At the rev-vdW-DF2 level, the reaction Si2H6* + Cl* → SiH3SiH2* + HCl* on Si-terminated ZrSi2(021) (axes c < a < b) (remark: this method missed its lab check; a pose with a barely broken bond is lower) shows an energy barrier measured from the isolated adsorbed reactants of 1.58 eV.
According to rev-vdW-DF2, the reaction RuCp2* + H* → Ru(Cp)* + CpH* on Al-terminated RuAl(100) (remark: this method missed its lab check; the path may rise further; only an estimate, as no saddle converged) has an energy barrier measured from the isolated adsorbed reactants of 1.71 eV.
At the r²SCAN+rVV10//rev-vdW-DF2 level, the reaction Al(CH3)3* + MoOF4* → Al(CH3)3F* + MoOF3* on Mo(110) (remark: the same calculation in rev-vdW-DF2 missed its lab check; the barrier may be too low, as DFT didn't follow the whole path) shows an energy barrier measured from the isolated adsorbed reactants of 0.36 eV.
At the r²SCAN+rVV10//rev-vdW-DF2 level, the surface reaction CH3CO* + O* ⟶ CH2CO* + OH* on the Ni(111) slab (remark: the same calculation in rev-vdW-DF2 missed its lab check; the barrier may be too low, as DFT didn't follow the whole path) shows an energy barrier measured from the isolated adsorbed reactants of 0.98 eV.
According to optB88-vdW//rev-vdW-DF2, the reaction SiCH3* + H* → CH4* + Si* on Si-terminated TaSi2(10-12) (remark: the same calculation in rev-vdW-DF2 missed its lab check) has an energy barrier measured from the isolated adsorbed reactants of 2.28 eV.
According to optB88-vdW//rev-vdW-DF2, adsorbed Si2H6 + adsorbed Cl → adsorbed SiH3SiH2 + adsorbed HCl on Si-terminated CoSi2(111) (remark: the same calculation in rev-vdW-DF2 missed its lab check; an adsorbed state has a lower form, perhaps behind a barrier; a lower minimum lies just before the saddle; DFT didn't follow the whole path) has an energy barrier measured from the isolated adsorbed reactants of 1.01 eV.
At the optB88-vdW//rev-vdW-DF2 level, the *Ta(NH)Br + *H → *Ta(NH) + *HBr step over N-terminated ε-phase TaN(10-11) (remark: the same calculation in rev-vdW-DF2 missed its lab check; only an estimate, as no saddle converged; the top lies below the separated reactants or products) shows an energy barrier measured from the isolated adsorbed reactants of 2.62 eV.
According to RPBE//rev-vdW-DF2, MoCl5* + H* → MoCl4* + HCl* on the Si-terminated (10-11) surface of hexagonal MoSi2 (remark: the surface itself rearranges; the saddle is only one stage's, and another may be higher; DFT didn't follow the whole path) has an energy barrier measured from the isolated adsorbed reactants of 1.27 eV.
According to rev-vdW-DF2, the bimolecular surface reaction of Al(CH3)3 and RhCl3 adsorbates to Al(CH3)3Cl and RhCl2 adsorbates on the (111) face of rhodium (remark: this method missed its lab check; close to its periodic image, so may depend on the cell's size; only an estimate, as no saddle converged; further bonds break past the saddle; the top lies below the separated reactants or products) has an energy barrier measured from the isolated adsorbed reactants of 0.58 eV.
At the RPBE//rev-vdW-DF2 level, the reaction Ti(CH3)2Cp2* + H* → Ti(CH3)Cp2* + CH4* on Al-terminated Al3Ti(110) shows an energy barrier measured from the isolated adsorbed reactants of 1.27 eV.
According to rev-vdW-DF2, the reaction AlCl* + H* → Al* + HCl* on Al-terminated γ-TiAl(110) (remark: this method missed its lab check) has an energy barrier measured from the isolated adsorbed reactants of 2.63 eV.
According to r²SCAN+rVV10//rev-vdW-DF2, the reaction Co(Cp)* + H* → Co* + CpH* on Co(0001) (remark: the same calculation in rev-vdW-DF2 missed its lab check; only an estimate, as no saddle converged) has an energy barrier measured from the isolated adsorbed reactants of 1.43 eV.
At the rev-vdW-DF2 level, the reaction (Cp)* + O* → cyclo[CCHCHCHCH]* + OH* on Ru(10-11) (remark: this method missed its lab check) shows an energy barrier measured from the isolated adsorbed reactants of 1.48 eV.
At the RPBE//rev-vdW-DF2 level, the reaction Al(C2H5)3F* + TaF4* → Al(C2H5)2F* + Ta(C2H5)F4* on Al-terminated Al3Ta(110) (remark: the saddle is only one stage's, and another may be higher; DFT didn't follow the whole path) shows an energy barrier measured from the isolated adsorbed reactants of 0.82 eV.
At the RPBE//rev-vdW-DF2 level, the surface reaction CHCHCHO* + O* ⟶ CCHCHO* + OH* on the Cu(111) slab shows an energy barrier measured from the isolated adsorbed reactants of 1.02 eV.
According to rev-vdW-DF2, the reaction 2 NH2* → NH3* + NH* on N/Ti-terminated TiN(100) (remark: this method missed its lab check; the top lies below the separated reactants or products) has an energy barrier measured from the isolated adsorbed reactants of 0.35 eV.